crystal	symmetry	system	observed	functional	remark	result
Pm1 Se1	Fm-3m	-	-	r²SCAN	4f levels left out	calculated VBM–CBM gap 0.00 eV
Ga1 Li1 Mg1 Rh1	F-43m	-	-	r²SCAN	-	G 44 GPa; elastic modulus 115 GPa
Mg1 Ni4 Y1(311) surface	F-43m	-	-	RPA, on RPBE's structures	-	CO adsorption energy E_ads calculated within the random-phase approximation (RPA) -2.06 eV
Au1 O8 Rb1 Se2	C2/m	-	-	optB86b-vdW	-	magnetic moment per atom 0.00 μB/atom
YInO3	Pnma	-	-	r²SCAN+rVV10	-	density 6.53 g/cc; energy above the convex hull of competing phases 32 meV/atom; crystal binding energy relative to isolated atoms 5.99 eV atom⁻¹
Cs8 Ge8 La1 Se32 Sm7	P1	-	-	HSEsol	-	V/N 31.1 Å3/atom
cubic Laves phase HfW2(311) surface	-	-	-	r²SCAN	-	WF 4.03 eV
In1 S2 Ta1	P-6m2	-	-	HSE06 with spin-orbit coupling	-	HSE06 energy gap without minus with spin-orbit interaction 0.00 eV
Cr1 Pb15 S48(010) surface	Cm	-	-	r²SCAN+rVV10	perhaps lowered by a distortion	specific surface energy 0.61 J/m²
Hf1 Ni2 Sb1	P63/mmc	-	-	r²SCAN+rVV10	-	density 11.27 g/cc; energy above the convex hull of competing phases 32 meV/atom; crystal binding energy relative to isolated atoms 5.39 eV atom⁻¹; electronic density of states at the Fermi level N(E_F) 0.66 per eV per atom
Mo2 O5(101) surface	I-4	-	-	r²SCAN	-	specific surface energy 0.79 J/m²
C3 Ga1 V4(10-10) surface	P63/mmc	-	-	r²SCAN	-	hydrogen adsorption energy calculated with the r²SCAN functional -0.41 eV
MnFeGaO4	Imma	neutral O vacancy, O-rich	-	r²SCAN	-	defect formation enthalpy ΔH_f 4.65 eV
Lu3Ga5O12 garnet	-	-	-	HSE	-	heat of formation -2.64 eV atom⁻¹
Ga16 In15 Rh1 Sb32	C2	-	-	r²SCAN+rVV10	-	magnetic moment per atom 0.00 μB/atom
Ge7 N10 Ra1(11-1) surface	Pc	-	-	r²SCAN	-	specific surface energy 1.36 J/m²
Ag1 As3 Sn2(001) surface	Cc	-	-	RPBE	-	specific surface energy 0.40 J/m²
La24 O60 Ti11 Zr1	Pm	-	-	HSE	-	calculated VBM–CBM gap 5.14 eV
Ga6 O14 Sr5	P21/c	-	-	r²SCAN+rVV10	-	equilibrium crystal shape (ECS) elongation 1.07; equilibrium morphology flatness 1.045; percentage of total facet area from the dominant form in the equilibrium morphology 24 %; surface energy weighted by Wulff facet area fractions 1.20 J/m²; E_f of a 5 nm nanoparticle -2.473 eV atom⁻¹; sphericity Ψ of the equilibrium particle shape 0.95
Dy3 N1 Se3(100) surface	Pnma	-	-	r²SCAN+D4	4f levels left out	ionization potential (IP) 5.35 eV
In1 Mg9	P-6m2	-	-	r²SCAN	-	density 2.43 g/cc; energy above the convex hull of competing phases 30 meV/atom; crystal binding energy relative to isolated atoms 1.79 eV atom⁻¹; electronic density of states at the Fermi level N(E_F) 0.39 per eV per atom
Mn1 O4 V1	C2/c	-	-	r²SCAN+U	-	bulk modulus K 75 GPa
Bi8 Lu7 Mn1 O32	C2	-	-	B3LYP	the magnetic order is undecided	largest atom-resolved magnetic moment 3.37 μ_B; saturation magnetization 0.07 T
B4 Nb3	Immm	single magnesium impurity atom	-	r²SCAN	-	solution energy of Mg on the Nb site 0.58 eV; ΔH_sol(Mg on Nb site) at saturation 0.58 eV; volume change per Mg atom substituting for Nb -0.2 Å3
spinel CdFe2O4	Fd-3m	(331) surface	-	r²SCAN+U+rVV10	-	specific surface energy 1.48 J/m²
Ba2InO4	I4/mmm	-	-	r²SCAN	-	G 43 GPa; elastic modulus 112 GPa
Hf3 Mg1 N1	Pm-3m	-	-	r²SCAN	-	density 10.79 g/cc; energy above the convex hull of competing phases 140 meV/atom; crystal binding energy relative to isolated atoms 5.82 eV atom⁻¹; electronic density of states at the Fermi level N(E_F) 0.55 per eV per atom
Ba8 O24 Sn1 Zn15(001) surface	Fmm2	-	-	r²SCAN	-	specific surface energy 0.58 J/m²
Zr5Ga3	P63/mcm	-	band gap 0 eV (D8_8 (Mn5Si3 type), a metal, no gap)	r²SCAN	-	calculated VBM–CBM gap 0.00 eV
Cl6 Cs2 Gd1 Na1	Fm-3m	-	-	HSE	-	calculated direct gap E_g^dir 6.33 eV
SrZn2As2	Pnma	(111) surface	-	r²SCAN	-	specific surface energy 0.70 J/m²
Nb3SnH	Ama2	-	-	r²SCAN	-	heat of formation -0.30 eV atom⁻¹